Simulation summary

When a bilayer of GaSe-type GaInSe2 (Se-Ga-In-Se from the bottom) on SnSe2 with its upper layer shifted 5/12 of the cell's long diagonal from AbC CaaC stacking (sites lettered from the bottom, anions in capitals, strained to a common lattice, AbC AbbA is at 1/3) is calculated with r2SCAN+rVV10 (remark: not checked against measurements), the energy relative to AbC AbbA stacking is 10.36 meV per unit cell, the interlayer gap Δz between the interfacial atomic planes is 3.238 Å and the electrostatic potential of the top vacuum region relative to the bottom one is -213.0 mV. When a bilayer of GaSe-type GaInS2 (S-In-Ga-S from the bottom) on SnSe2 with its upper layer shifted 5/12 of the cell's long diagonal from AbC CaaC stacking (sites lettered from the bottom, anions in capitals, strained to a common lattice, AbC AbbA is at 1/3) is calculated with r2SCAN+rVV10 (remark: not checked against measurements), the energy relative to AbC AbbA stacking is 8.55 meV per unit cell, the interlayer gap Δz between the interfacial atomic planes is 3.188 Å and the electrostatic potential of the top vacuum region relative to the bottom one is 327.8 mV. When a bilayer of GaSe-type Ga2SSe (S-Ga-Ga-Se from the bottom) on SnS2 in AbC BccB stacking (sites lettered from the bottom, anions in capitals, strained to a common lattice) is calculated with r2SCAN+rVV10 (remark: not checked against measurements), the energy relative to AbC AbbA stacking is -0.85 meV per unit cell, the interlayer gap Δz between the interfacial atomic planes is 3.130 Å, the electrostatic potential of the top vacuum region relative to the bottom one is 249.3 mV, the interlayer shear phonon frequency with the layers treated as rigid is 16.5 cm^-1, the rigid-layer LBM frequency is 30.5 cm^-1 and the interlayer charge transfer (electrons moved from the lower to the upper layer) is -1.40 ×10¹² cm⁻².